* hexagonal TaWV₂S₈ [P6̄m2, hexagonal], neutral H in an interstitial position, periodic cell with 36 atoms: optPBE-vdW near-Fermi-level density of states (DOS, window half-width ≈ 0.4 eV) 0.415 states/eV per atom, near-E_F spin polarization -19.62 %, total magnetization of the cell 4.117 μB, maximum spin magnetic moment on a single atom 0.854 μB
* cubic MoNi₅ [F4̄3m, cubic], vanadium incorporated on the Mo sublattice, 12.5% V doping: DFT-PBEsol near-Fermi-level density of states (DOS, window half-width ≈ 0.4 eV) 1.001 states/eV per atom
* tetragonal RuNi₆Cu [P4/mmm, tetragonal], neutral antisite Ni on the Ru sublattice, periodic cell with 32 atoms: DFT-r2SCAN near-Fermi-level density of states (DOS, window half-width ≈ 0.4 eV) 1.009 states/eV per atom, near-E_F spin polarization -46.45 %, total magnetization of the cell 21.29 μB, maximum spin magnetic moment on a single atom 1.606 μB
* TiVPt6 [P4/mmm], Cu substituting for Pt (next to 8 Pt and 4 V), 1 in 24: DFT-PBEsol near-Fermi-level density of states (DOS, window half-width ≈ 0.4 eV) 0.837 states/eV per atom, near-E_F spin polarization 56.23 %, total magnetization of the cell 5.869 μB, maximum spin magnetic moment on a single atom 1.436 μB
* monoclinic Ta₅W₂VC₈ [Cm, monoclinic], neutral missing Ta atom (site 1 of 5), periodic cell with 48 atoms: DFT-HSE06 near-Fermi-level density of states (DOS, window half-width ≈ 0.4 eV) 0.250 states/eV per atom
* Ba4Zn3 [R-3m]: HISS near-Fermi-level density of states (DOS, window half-width ≈ 0.4 eV) 0.870 states/eV per atom
* Ni8Si [I4/mmm], neutral Si-on-Ni antisite (next to 10 Ni and 2 Si), 27-atom cell: r2SCAN+rVV10 near-Fermi-level density of states (DOS, window half-width ≈ 0.4 eV) 0.904 states/eV per atom, near-E_F spin polarization -46.85 %, total magnetization of the cell 8.848 μB, maximum spin magnetic moment on a single atom 0.588 μB
* Ta₂GaC MAX phase, Bi incorporated on the Ta sublattice, site fraction 1/16: optB88-vdW near-Fermi-level density of states (DOS, window half-width ≈ 0.4 eV) 0.373 states/eV per atom